DFT results

formula	space group	case	functional	remark	result	measured
VTlF2	R-3m	(11-20) surface, 4.9 Å film	r²SCAN	-	net magnetic moment μ 0.7 Bohr magnetons per atom	-
γ′-TaCo3	-	Y-for-Ta substitution, 1 of 8 replaced	PET-OMat-S (machine-learned potential)	-	substitution energy 1.7 eV	-
Sc7BiTe2Se2	P1	dopant pair: middle	vdW-DF3-opt1	-	mean density of states in a window of roughly ±0.4 eV centred on E_F 0.918 states/eV per atom	-
PuBr3	Cmcm	-	HSE06+D3(BJ)	doubtful	calculated band gap 2.6 eV	-
MgLaZnIn2	I-4m2	Ag-for-In substitution, 1 of 10 replaced	PET-MAD-S 1.6 (machine-learned potential)	-	substitution energy 0.3 eV	-
Cu3AsSe4	Pmn21	neutral vacant Cu site (site 1 of 2), 32-atom supercell	PBEsol	-	mean density of states in a window of roughly ±0.4 eV centred on E_F 0.383 states/eV per atom	-
(010) Ba4SiCl4 surface	C2/m	9.3 Å thick layer	r²SCAN	-	surface energy 0.4 J m⁻²	-
(001) Ag2SeO4 surface	Fddd	12.5 Å thick layer	HSE06	-	electron affinity χ 4.9 eV	-
alpha-SrCN2	Pnma	Ba substituting for Sr, 1 in 8	PET-MAD-S 1.6 (machine-learned potential)	-	substitution energy 0.2 eV	-
Pt6PdSn	P4/mmm	neutral vacant Pd site, 32-atom supercell, elemental reference states	r²SCAN	-	defect formation energy 0.9 eV	-
2H-SiC	P63mc	Ge-for-Si substitution, 1 of 24 replaced	AM05	-	calculated widest gap in the density of states around E_F 2.148 eV; calculated gap between the highest occupied and lowest unoccupied levels 2.148 eV	undoped SiC (2H, P63mc): band gap = 3.2 eV
CaNi4AsP2	P4/mmm	neutral P vacancy, 32-atom cell, from the pure elements	MACE-MPA-0 (machine-learned potential)	-	defect formation energy 2.6 eV	-